Computed values

Calculations on B at an Ta site in a-TaB2 (site-averaged) with PBEsol on r²SCAN geometries (remark: not checked against measurements; a learned potential made the glass; some hops differ from the host atom's; sites were chosen for an easy hop of the host's atom) yield an energy gained on bringing a Ta vacancy from far away to a neighbouring site of -0.01 eV. Calculations on V on Ta's site in amorphous TaC (mean over sites) with r2SCAN (remark: not checked against measurements; a learned potential made the glass; some hops differ from the host atom's; sites were chosen for an easy hop of the host's atom) yield an energy gained on bringing a Ta vacancy from far away to a neighbouring site of -0.15 eV and a ΔQ relative to Ta self-diffusion (ΔEm − Eb, vacancy mechanism, Eb > 0 for attraction) of -0.33 eV. Calculations on Ga at an Ta site in a-Ta75Si25 (site-averaged) with PBEsol on r²SCAN geometries (remark: not checked against measurements; a learned potential made the glass; only 2 sites gave a value; sites were chosen for an easy hop of the host's atom) yield an energy gained on bringing a Ta vacancy from far away to a neighbouring site of -0.12 eV. Calculations on Hf at an Ta site in a-TaB2 (site-averaged) with r2SCAN (remark: not checked against measurements; a learned potential made the glass; sites were chosen for an easy hop of the host's atom) yield an energy gained on bringing a Ta vacancy from far away to a neighbouring site of 0.16 eV, an Em into a neighbouring V_Ta of 1.85 eV and a ΔQ relative to Ta self-diffusion (ΔEm − Eb, vacancy mechanism, Eb > 0 for attraction) of -0.20 eV. Calculations on Sn at an Ta site in a-Ta50N32O18 (site-averaged) with PBEsol on r²SCAN geometries (remark: not checked against measurements; a learned potential made the glass; some hops differ from the host atom's; sites were chosen for an easy hop of the host's atom) yield an energy gained on bringing a Ta vacancy from far away to a neighbouring site of 0.18 eV. Calculations on Ge on Ta's site in amorphous Ir45Ta55 (mean over sites) with RPBE on r²SCAN geometries (remark: not checked against measurements; a learned potential made the glass; only 2 sites gave a value; sites were chosen for an easy hop of the host's atom) yield an energy gained on bringing a Ta vacancy from far away to a neighbouring site of -0.29 eV. With r2SCAN, we obtain for Al at an Ta site in a-Ta4N (site-averaged) (remark: not checked against measurements; a learned potential made the glass; sites were chosen for an easy hop of the host's atom) an energy gained on bringing a Ta vacancy from far away to a neighbouring site of 0.05 eV. Calculations on Hf at an Ta site in a-Ru37Ta37N26 (site-averaged) with PBEsol on r²SCAN geometries (remark: not checked against measurements; a learned potential made the glass; only 2 sites gave a value; sites were chosen for an easy hop of the host's atom) yield an energy gained on bringing a Ta vacancy from far away to a neighbouring site of -0.07 eV, an Em into a neighbouring V_Ta of 1.28 eV and a ΔQ relative to Ta self-diffusion (ΔEm − Eb, vacancy mechanism, Eb > 0 for attraction) of -0.21 eV. Calculations on Zr on Ta's site in amorphous Ta40W35Si25 (mean over sites) with RPBE on r²SCAN geometries (remark: not checked against measurements; a learned potential made the glass; only 2 sites gave a value; sites were chosen for an easy hop of the host's atom) yield an energy gained on bringing a Ta vacancy from far away to a neighbouring site of 0.40 eV, an Em into a neighbouring V_Ta of 0.49 eV and a ΔQ relative to Ta self-diffusion (ΔEm − Eb, vacancy mechanism, Eb > 0 for attraction) of -0.75 eV.